PBEsol, at 300 K with vibrations gives Pr2MgAu4Hg2 (R-3m, No. 166) a mean atomic volume at T = 300 K from the PBEsol functional with lattice vibrations of 22.42 A^3/atom.